DFT results

| Formula | System | Theory | Remark | Result |
|---|---|---|---|---|
| amorphous SiO2 with 4.1 OH per nm² | reaction O-[C10H23Si]* + HfCp(NMe2)3 → O-Hf(C5H5)(NMe2)2* + [C10H23Si]NMe2 (HfCp(NMe2)3 = (cyclopentadienyl)tris(dimethylamido)hafnium) at a full inhibitor layer of (dimethylamino)dimethyl(octyl)silane (bound by SiMe2(nOct)(NMe2) + H* → SiC10H23* + C2H7N; 2.8 per nm²), less one molecule per cell,, 1.45 nm² cell | r²SCAN+rVV10 | one patch of a glass that a learned potential made; the reference layer relaxed to a lower form; the slab has a lower form | QTAIM charge of the reacting O atom at the transition state -1.65 e; QTAIM charge of the reacting Si atom at the transition state 2.99 e; QTAIM charge of the reacting Hf atom at the transition state 2.40 e; QTAIM charge of the reacting N atom at the transition state -1.38 e |
| amorphous HfO2 with 6.7 OH/nm² | reaction Hf(NMe2)4 → HfC8H24N4(H)* (in which the surface's O-H bond parts, with what it took from the surface in brackets; Hf(NMe2)4 = tetrakis(dimethylamido)hafnium) at a full inhibitor layer of dichlorodimethylsilane (bound by SiMe2Cl2 + H* → SiC2H6Cl* + HCl; 3.3 per nm²), 1.19 nm² cell | r²SCAN+rVV10 | one patch of a glass that a learned potential made | QTAIM charge of the reacting O atom at the transition state -1.32 e; QTAIM charge of the reacting H atom at the transition state 0.58 e; QTAIM charge of the reacting N atom at the transition state -1.20 e |